Simulation summary

NpSe2O6 [P2_1/c] by DFT-r2SCAN => valence band effective density of states Nv at room temperature 5e+20 cm^-3, energy separation to the next valence band of the same spin 0.00 eV, depth of the opposite-spin valence-band top below the VBM 0.93 eV
PdMo2Ta3 [P4/mmm] by DFT-r2SCAN => average interband ε₂ between 800 and 2500 nm 41
NiBaSi3 [Cmcm] by DFT-r2SCAN => unscreened plasma frequency 4.13 eV, rms band velocity at the Fermi level 5.58 ×10⁵ m/s, ρ0 × λ 18.2 ×10⁻¹⁶ Ω m², lowest free-carrier plasma energy 2.87 eV, maximum plasma energy ħω_p 4.72 eV, figure of merit ρλ along the optimal transport axis 14.0 ×10⁻¹⁶ Ω m²
CoLa2RaS5 [I4/mcm] by DFT-r2SCAN => conduction-band density-of-states effective mass 3.6 mₑ, CB effective density of states at room temperature 1.7e+20 cm^-3, ΔE to next CB (same spin) 0.41 eV, hole effective mass mp* 1.8 mₑ, hole DOS mass mdh 3.6 mₑ, valence band effective density of states Nv at room temperature 1.7e+20 cm^-3
CuAgAu [C2/m] by DFT-r2SCAN (remark: metallic, and in good metals electrons carry most of the heat) => bulk-to-shear modulus ratio 4.02, longitudinal acoustic velocity 3.68 km/s, transverse speed of sound 1.59 km/s, average sound velocity 1.80 km/s, Debye temperature θD 215 K, minimum lattice thermal conductivity 0.62 W/m-K
AlPd2Hf2 [P4/mbm] by DFT-r2SCAN => average Bader volume per Hf atom 14.1 Å3, average Bader volume per Pd atom 22.7 Å3, average Bader volume per Al atom 17.2 Å3
Ni2Mg3Ca2 [C2/m] by DFT-r2SCAN => size of the Ni NMR quadrupolar coupling CQ 9.63 MHz, highest zero-field quadrupole resonance frequency of the Ni nuclei 4.99 MHz
FePd5As [P4/mmm] by DFT-r2SCAN => electric field gradient (EFG) Vzz at iron nuclei 3.67 ×10²¹ V/m², EFG asymmetry parameter η at the Fe site 0.00, electric field gradient (EFG) Vzz at arsenic nuclei 0.45 ×10²¹ V/m², EFG asymmetry parameter η at the As site 0.00, size of the As NMR quadrupolar coupling CQ 3.37 MHz, highest zero-field quadrupole resonance frequency of the As nuclei 1.69 MHz
Nb3MoIr4 [Pmmm] by DFT-r2SCAN => average Bader volume per Nb atom 12.4 Å3, average Bader volume per Mo atom 13.3 Å3, average Bader volume per Ir atom 18.5 Å3
Na2Cu2TiTe4 [C2/m] by r²SCAN+rVV10 => average Bader volume per Na atom 10.1 Å3, average Bader volume per Cu atom 14.6 Å3, average Bader volume per Ti atom 11.4 Å3, average Bader volume per Te atom 39.3 Å3
C6H18I6N2Pb [P21/c] by r²SCAN+rVV10 => average Bader volume per N atom 13.2 Å3, average Bader volume per H atom 5.6 Å3, average Bader volume per Pb atom 26.6 Å3, average Bader volume per C atom 8.8 Å3, average Bader volume per I atom 51.5 Å3
Ti2TcGa [P4/mmm] by DFT-r2SCAN => reflectance dip wavelength 700 nm, reflectance at the dip minimum 52 %
SnIn3Rh3 [R-3m], Sn-119 Moessbauer spectrometry by DFT-r2SCAN => isomer shift at Sn nuclei (CaSnO3 or SnO2 standard) 1.48 mm/s, ΔEQ(Sn) -1.24 mm/s, electric field gradient (EFG) Vzz at tin nuclei 15.0 ×10²¹ V/m², EFG asymmetry parameter η at the Sn site 0.00
Rb2Li3GaS4 [Ibam] by DFT-r2SCAN => electron effective mass along [001] 0.39 mₑ, electron effective mass along [010] 0.43 mₑ, effective mass of electrons along the crystallographic a axis 0.55 mₑ
Be3P2 [P4_2/nmc] by r²SCAN shifted to the HSE06 gap => ordinary refractive index at 589 nm 3.30, index of refraction along c at a wavelength of 589 nm 3.25
NbHgCs2Cl6 [C2/m] by r²SCAN+rVV10 => average Bader volume per Cs atom 37.4 Å3, average Bader volume per Hg atom 45.0 Å3, average Bader volume per Nb atom 12.0 Å3, average Bader volume per Cl atom 31.0 Å3
Nb2Ir2GaBi [I-42d] by DFT-r2SCAN => bulk-to-shear modulus ratio 2.58, longitudinal acoustic velocity 4.72 km/s, transverse speed of sound 2.39 km/s, average sound velocity 2.68 km/s, Debye temperature θD 296 K, minimum lattice thermal conductivity 0.73 W/m-K
CdMg4S5 [I-4m2] by r²SCAN shifted to the HSE06 gap => ordinary refractive index at 589 nm 2.09, index of refraction along c at a wavelength of 589 nm 2.10
RuAg2SrF8 [P2/m] by DFT-r2SCAN => E_hull 45 meV/atom, cohesion energy 4.01 eV/atom, crystal density 5.20 g/cm^3
ZnAu4Y2Si3 [P-4m2] by DFT-r2SCAN => ε2 at 3 eV excluding the intraband (Drude) term 13, ε2 at 5 eV excluding the intraband (Drude) term 7.5
K2Sb2SeS3 [P1] by DFT-HSE06 => computed Eg^dir 2.14 eV, computed electronic band gap Eg with SOC included 2.00 eV, computed smallest direct gap including spin–orbit coupling (SOC) 2.03 eV
Ga2Pt3Rh [Pmc2_1] by DFT-r2SCAN => resistivity–mean free path product along the worst axis 27.7 ×10⁻¹⁶ Ω m²
IOCl [P2_1/c] by r²SCAN+rVV10 => formation energy per atom -0.2 eV/atom
In2Sr3O6 [I4/mmm] by DFT-r2SCAN => average net Bader charge per Sr atom 1.60 e, average net Bader charge per In atom 1.84 e, average net Bader charge per O atom -1.42 e
Rh2SiSb [P2_1/m] by DFT-r2SCAN => formation energy per atom -0.7 eV/atom
LiHf2VF11 [C2/m] by r²SCAN+U => average volume per atom 14 Å^3/atom
Sn2Mg8Si [C2/m] by DFT-r2SCAN => ε2 at 3 eV excluding the intraband (Drude) term 18, ε2 at 5 eV excluding the intraband (Drude) term 2.7
Ge2ON2 [Cc] by DFT-r2SCAN => number of 2p electrons per nitrogen atom in filled states 4.4, centroid of the occupied N 2p PDOS (E_VBM = 0) -2.91 eV
Ruddlesden-Popper SnSr2O4 [I4/mmm] by DFT-r2SCAN => average net Bader charge per Sr atom 1.60 e, average net Bader charge per Sn atom 2.57 e, average net Bader charge per O atom -1.44 e
TiZr3Pb4O12 [I4mm] by DFT-r2SCAN => average Bader volume per Pb atom 21.1 Å3, average Bader volume per Zr atom 10.1 Å3, average Bader volume per Ti atom 7.2 Å3, average Bader volume per O atom 13.5 Å3
double perovskite RuYSr2O6 by DFT-r2SCAN => mean local plus induced spin moment per Ru atom 2.92 Bohr magnetons
CrMgLi2F6 [P1] by r²SCAN+U => computed bandgap 2.4 eV